Within r2SCAN+rVV10, the (010) surface of NiTi (Pnma) (8.1 Å film) is found to have a near-Fermi-level density of states (DOS, window half-width ≈ 0.2 eV) of 1.026 states/eV per atom.
hexagonal TaRu5(10-10) surface (P-62m, No. 189) (16.4 Å film) was studied in AM05, where its near-Fermi-level density of states (DOS, window half-width ≈ 0.2 eV) equals 1.071 states/eV per atom.
Within DFT (LDA), tetragonal GaBi2(110) surface (I4/mmm, No. 139) (13.2 Å film) is found to have a near-Fermi-level density of states (DOS, window half-width ≈ 0.2 eV) of 0.437 states/eV per atom.
Within vdW-DF2, tetragonal UIr2Ge2(100) surface (P4/nmm, No. 129) (8.3 Å film) (remark: not the ground state) is found to have a near-Fermi-level density of states (DOS, window half-width ≈ 0.2 eV) of 0.885 states/eV per atom, an electron spin polarization in an energy window around E_F of 44.64 % and a largest atomic spin magnetic moment of 1.914 μB.
A (110) film of Ru4CuAl5 (about 9 Å thick ({310} on the underlying cubic axes), with Pt for the outermost Ru) was studied in DFT (LDA), where its near-Fermi-level density of states (DOS, window half-width ≈ 0.2 eV) equals 0.477 states/eV per atom.
Within DFT (r2SCAN), the (110) surface of CoCuAl2 (Fm-3m) (6.1 Å film) is found to have a near-Fermi-level density of states (DOS, window half-width ≈ 0.2 eV) of 0.569 states/eV per atom.
Within hybrid DFT (HSE06), bcc Cr(311) surface (6.4 Å film) is found to have a near-Fermi-level density of states (DOS, window half-width ≈ 0.2 eV) of 0.555 states/eV per atom.
Within vdW-DF3-opt1, tetragonal TaPtZn2(110) surface (P4mm, No. 99) (4.0 Å film) (remark: doubtful) is found to have a near-Fermi-level density of states (DOS, window half-width ≈ 0.2 eV) of 0.720 states/eV per atom.
monoclinic ScPd6Ga2(110) surface (C2/m, No. 12) (7.7 Å film) was studied in hybrid DFT (HSE06), where its near-Fermi-level density of states (DOS, window half-width ≈ 0.2 eV) equals 0.403 states/eV per atom.
The (100) surface of Ru2CoAl3 (P4/nmm) (10.4 Å film) was studied in DFT (LDA), where its near-Fermi-level density of states (DOS, window half-width ≈ 0.2 eV) equals 0.863 states/eV per atom.
Within vdW-DF3-opt1, monoclinic TiNbCN(001) surface (C2/m, No. 12) (15.5 Å film) is found to have a near-Fermi-level density of states (DOS, window half-width ≈ 0.2 eV) of 0.389 states/eV per atom.
tetragonal BaScP(100) surface (P4/nmm, No. 129) (10.5 Å film) was studied in hybrid DFT (HSE06), where its near-Fermi-level density of states (DOS, window half-width ≈ 0.2 eV) equals 0.753 states/eV per atom.
Within mTASK, hexagonal Sc4SnC2Se (P-6m2, No. 187) is found to have a near-Fermi-level density of states (DOS, window half-width ≈ 0.2 eV) of 0.172 states/eV per atom.
A (110) film of CaMgAuIn (about 12 Å thick (on the ordered crystal's own axes), with Cd for the outermost In) was studied in DFT-PBEsol (remark: doubtful), where its near-Fermi-level density of states (DOS, window half-width ≈ 0.2 eV) equals 0.596 states/eV per atom.
orthorhombic Pd2Ni3GeSi3(010) surface (Amm2, No. 38) (21.5 Å film) was studied in DFT-PBEsol, where its near-Fermi-level density of states (DOS, window half-width ≈ 0.2 eV) equals 0.438 states/eV per atom.
The (110) surface of HfIrCuAl (F-43m) (8.8 Å film) was studied in DFT (r2SCAN), where its near-Fermi-level density of states (DOS, window half-width ≈ 0.2 eV) equals 0.540 states/eV per atom.
Within DFT (r2SCAN), monoclinic NbWPd2Si2(010) surface (P2_1/m, No. 11) (7.4 Å film) is found to have a near-Fermi-level density of states (DOS, window half-width ≈ 0.2 eV) of 0.644 states/eV per atom.
tetragonal LaNi2BiAs(100) surface (P4/nmm, No. 129) (8.8 Å film) was studied in DFT (LDA) (remark: doubtful: the cells may differ in a second way, such as a distortion that only some of them made, so their differences needn't come from the stated change), where its near-Fermi-level density of states (DOS, window half-width ≈ 0.2 eV) equals 0.710 states/eV per atom.
monoclinic Ca3Pt4Ga2(001) surface (C2/m, No. 12) (16.9 Å film) was studied in HSEsol (remark: doubtful), where its near-Fermi-level density of states (DOS, window half-width ≈ 0.2 eV) equals 0.365 states/eV per atom.
orthorhombic Ni3Sn2Sb(100) surface (Cmcm, No. 63) (5.9 Å film) was studied in DFT (r2SCAN) (remark: doubtful), where its near-Fermi-level density of states (DOS, window half-width ≈ 0.2 eV) equals 0.452 states/eV per atom.
A (100) film of Ti6RuFe (about 11 Å thick ({110} on the underlying tetragonal axes), with Co for the outermost Fe) was studied in DFT (r2SCAN), where its near-Fermi-level density of states (DOS, window half-width ≈ 0.2 eV) equals 1.054 states/eV per atom.
Within hybrid DFT (HSE06), rhombohedral Sc2In2S(11-20) surface (R-3m, No. 166) (8.7 Å film) is found to have a near-Fermi-level density of states (DOS, window half-width ≈ 0.2 eV) of 0.531 states/eV per atom.
Mg2InN (R-3m) was studied in DFT-PBEsol, where its near-Fermi-level density of states (DOS, window half-width ≈ 0.2 eV) equals 0.282 states/eV per atom.
Within DFT (r2SCAN), hexagonal Y3Au5(10-10) surface (P-62m, No. 189) (12.6 Å film) is found to have a near-Fermi-level density of states (DOS, window half-width ≈ 0.2 eV) of 0.695 states/eV per atom.